{"compound": "RbYBiH", "space_group": "R3m", "system": "on the lattice of RbInBiH", "method": "HSE12s", "remark": "doubtful", "harmonic average of the effective mass of holes over crystal directions [mₑ]": 1.494}
{"compound": "monoclinic MoReS4", "space_group": "P2_1/m", "method": "r2SCAN+D3(BJ)", "computed bandgap energy [eV]": 0.00}
{"compound": "orthorhombic Sc3SbIn2F14", "space_group": "Imm2", "system": "at 5 GPa", "method": "hybrid DFT (HSE06)", "computed bandgap energy [eV]": 4.81}
{"compound": "monoclinic InSiGe2C3N", "space_group": "Pm", "system": "on the lattice of GaSiGe2C3N", "method": "DFT-LDA", "harmonic average of the effective mass of holes over crystal directions [mₑ]": 0.615}
{"compound": "tetragonal Hf3NbO8", "space_group": "P-4m2", "system": "-2.25% biaxial strain in the (001) plane", "method": "DFT (r2SCAN)", "remark": "doubtful", "strain energy [meV per atom]": 23.00}
{"compound": "Al3Cu3SeS5", "space_group": "P31m", "system": "on the lattice of Sc3Cu3SeS5", "method": "r2SCAN+D3(BJ)", "computed bandgap energy [eV]": 1.26}
{"compound": "cubic Pb2FeBiO6", "space_group": "Fm-3m", "system": "on the lattice of Ba2FeBiO6", "method": "DFT (r2SCAN)", "nearest-neighbor distance averaged over all atoms [angstrom]": 2.142, "avg. NN distance at the Pb site (12 neighbors) [angstrom]": 2.938}
{"compound": "rhombohedral Sc4AuAg2Al", "space_group": "R-3m", "system": "on the lattice of Sc4AuAg2In", "method": "DFT (PBEsol)", "bulk elastic modulus [GPa]": 83}
{"compound": "monoclinic CoNiCu3", "space_group": "Cm", "method": "DFT (PBEsol)", "unit cell dimension a [angstrom]": 10.60, "b lattice parameter [angstrom]": 3.519, "length of lattice vector c [angstrom]": 10.27, "theoretical density [g cm⁻³]": 9.355, "nearest-neighbor distance averaged over all atoms [angstrom]": 2.446, "β (conventional cell) [degrees]": 121.0}
{"compound": "rutile TaO2", "system": "+0.75% uniaxial strain along [100]", "method": "PET-MAD-S 1.6 (machine-learned potential)", "strain energy [meV per atom]": 0.335, "uniaxial stress (+ tensile, − compressive) [GPa]": 1.207}
{"compound": "cubic TiRh7", "space_group": "Fm-3m", "system": "+2% biaxial strain in the (110) plane", "method": "AM05", "average volume per atom [A^3/atom]": 13.9}
{"compound": "HgZn2Cd2STe4", "space_group": "P1", "system": "P1 order with 56% unlike pairs", "method": "PET-OMat-S (machine-learned potential)", "GH [GPa]": 17.33, "VRH-averaged elastic modulus E [GPa]": 45.43, "maximum phonon frequency at Γ (simulation cell) [cm-1]": 261.0, "energy relative to the C2 ordering [meV per atom]": 3.552, "VRH Poisson's ratio": 0.311, "polycrystalline longitudinal elastic wave velocity vl [km/s]": 3.291}
{"compound": "cubic Ni5O8", "space_group": "F-43m", "method": "DFT (PBEsol)", "DOS near EF (about ±0.4 eV) [states/eV per atom]": 0.437, "max. atomic spin moment ms [μB]": 0.988}
{"compound": "tetragonal LuScCu2O2Se2", "space_group": "P4mm", "system": "-4.5% uniaxial strain along [110]", "method": "LDA+U", "harmonic average of the effective mass of holes over crystal directions [mₑ]": 0.439, "strain energy [meV per atom]": 16.45, "uniaxial stress (+ tensile, − compressive) [GPa]": -8.084}
{"compound": "MnAgIn2Te4", "space_group": "I-42m", "method": "DFT-LDA", "net spin moment [μB per atom]": 0.51}
{"compound": "monoclinic InGa5P2As4", "space_group": "Pm", "system": "-1.2% biaxial strain in the (001) plane", "method": "DSH", "computed bandgap energy [eV]": 1.57}
{"compound": "tetragonal Rb2CdSiTe4", "space_group": "I-42m", "method": "PET-OMAD-S (machine-learned potential)", "average volume per atom [A^3/atom]": 33.9}
{"compound": "orthorhombic W8Al", "space_group": "Immm", "method": "LAK", "computed bandgap energy [eV]": 0.00}
{"compound": "monoclinic WAlSe4", "space_group": "C2/m", "method": "mBJ", "reflectivity at 589 nm [%]": 40.74, "index of refraction at 589 nm": 2.939, "imaginary refractive index (589 nm)": 2.079, "index of refraction at 193 nm": 1.979, "imaginary refractive index (193 nm)": 1.948}
{"compound": "monoclinic ScRhCoSi2", "space_group": "C2", "system": "+0.5% uniaxial strain along [100]", "method": "DFT (PBEsol)", "DOS near EF (about ±0.4 eV) [states/eV per atom]": 0.517, "strain energy [meV per atom]": 0.302, "uniaxial stress (+ tensile, − compressive) [GPa]": 1.304}
{"compound": "monoclinic Ga6As5Sb", "space_group": "Pm", "method": "DFT (r2SCAN)", "harmonic average of the effective mass of holes over crystal directions [mₑ]": 0.093, "median energy of optical transitions [eV]": 4.014}
{"compound": "KNaMnH6", "space_group": "F-43m", "method": "hybrid DFT (HSE06)", "max. atomic spin moment ms [μB]": 3.225}
{"compound": "hexagonal Pd3InSn2", "space_group": "P-6m2", "system": "at 4 GPa", "method": "DFT (r2SCAN)", "DOS near EF (about ±0.2 eV) [states/eV per atom]": 0.438}
{"compound": "tetragonal Sc3Mn2Pd", "space_group": "P4/mmm", "system": "on the lattice of Ti3Mn2Pd", "method": "DFT (PBEsol)", "nearest-neighbor distance averaged over all atoms [angstrom]": 2.580, "average distance from the Sc site to the atoms in its nearest-neighbour shell [angstrom]": 2.745}
{"compound": "tetragonal FeGaAl", "space_group": "I4mm", "system": "at 6 GPa", "method": "hybrid DFT (HSE06)", "unit cell dimension a [angstrom]": 2.969, "length of lattice vector c [angstrom]": 8.198, "theoretical density [g cm⁻³]": 7.009, "nearest-neighbor distance averaged over all atoms [angstrom]": 2.450, "smallest first-neighbour distance of gallium [angstrom]": 2.474, "longest Ga–neighbour distance in the first coordination sphere [angstrom]": 2.969}
{"compound": "tetragonal ZrHg2Sb", "space_group": "I-4m2", "system": "-2.4% biaxial strain in the (001) plane, other dimensions held", "method": "hybrid DFT (HSE06)", "computed bandgap energy [eV]": 0.00}
{"compound": "triclinic C6H4F8N2O6", "space_group": "P-1", "method": "DFT-LDA", "remark": "doubtful", "electron effective mass m* [mₑ]": 8.73}
{"compound": "CsGeTaS5", "space_group": "P-1", "system": "+2.4% biaxial strain in the (001) plane", "method": "DFT (r2SCAN)", "remark": "doubtful", "electron effective mass m* [mₑ]": 0.57}
{"compound": "monoclinic ScBi2SeS3Cl", "space_group": "Cm", "system": "+1.5% biaxial strain in the (001) plane, other dimensions held", "method": "PET-OMat-S+D3(BJ) (machine-learned potential)", "remark": "doubtful: it relaxed to a cell whose proportions differ from the given one's by over 8%", "strain energy [meV per atom]": 4.136, "half-trace of the in-plane stress tensor (compression negative) [GPa]": 1.841}
{"compound": "CuGaOSe", "space_group": "P3m1", "system": "at 5 GPa", "method": "HSE03", "computed min. direct gap [eV]": 0.706}
{"compound": "monoclinic Rb4TeSSe4", "space_group": "Cm", "system": "+2.4% biaxial strain in the (100) plane", "method": "hybrid DFT (HSE06)", "computed bandgap energy [eV]": 1.76}
{"compound": "ScTe", "space_group": "P63/mmc", "system": "+2% biaxial strain in the (0001) plane", "method": "DFT (PBEsol)", "DOS near EF (about ±0.2 eV) [states/eV per atom]": 0.558, "strain energy [meV per atom]": 4.668, "half-trace of the in-plane stress tensor (compression negative) [GPa]": 1.584}